DFT results

r²SCAN gives BaAu2Ga5 [Immm] a states at the Fermi level of 0.30 per eV per atom.
r²SCAN predicts that LaMgPtAl [Cmc2_1, #36] has a states at the Fermi level of 0.40 per eV per atom.
r²SCAN gives Co4Au2Si7 [C2/m] a states at the Fermi level of 0.45 per eV per atom.
r²SCAN predicts that Nb4PtC2 [Cmcm, #63] has a states at the Fermi level of 0.43 per eV per atom.
r²SCAN predicts that Mg2Pt5Sn [Pbam, #55] has a states at the Fermi level of 0.13 per eV per atom.
r²SCAN predicts that LiMg2Ir [Fm-3m] has a states at the Fermi level of 0.31 per eV per atom.
r²SCAN predicts that CaScOsO6 [P-31c, #163] has a states at the Fermi level of 0.33 per eV per atom.
r²SCAN predicts that MnCu2Zn8 [P-1, #2] has a states at the Fermi level of 0.29 per eV per atom.